Calculations on L10 FePt [P4/mmm] (double counting: fixed, kelvin: 600) with r2SCAN+DMFT at 600 K with a fixed double counting yield a magnetic ions' share of the states at the poorer edge of the gap by DMFT, taken as 0 if there is no gap or a wide band sets it of 0.00 %.
With r2SCAN+DMFT at 600 K, we obtain for normal spinel MnGa2O4 (double counting: following, kelvin: 600) a magnetic ions' share of the states at the poorer edge of the gap by DMFT, taken as 0 if there is no gap or a wide band sets it of 0.00 %.
With r2SCAN+DMFT at 600 K with a fixed double counting, we obtain for Fe2Ga3 [P-3m1] (double counting: fixed, kelvin: 600) a magnetic ions' share of the states at the poorer edge of the gap by DMFT, taken as 0 if there is no gap or a wide band sets it of 0.00 %.
Calculations on VS3 [P21/m] (double counting: following, kelvin: 600) with r2SCAN+DMFT at 600 K yield a magnetic ions' share of the states at the poorer edge of the gap by DMFT, taken as 0 if there is no gap or a wide band sets it of 0.00 %.
Calculations on V6FeAl [Pm-3] (double counting: fixed, kelvin: 600) with r2SCAN+DMFT at 600 K with a fixed double counting yield a magnetic ions' share of the states at the poorer edge of the gap by DMFT, taken as 0 if there is no gap or a wide band sets it of 0.00 %.